Crystal	Space group	System	Method	Electronic density of states near the Fermi level (within about 0.4 eV) [states/eV per atom]
MoN4TiV2	No. 156	-	LDA	0.435
Pd14ScZn	No. 123	neutral vacancy on the palladium sublattice (V_{Pd}) (site 3 of 5), 32-atom host supercell	r2SCAN+SOC	1.044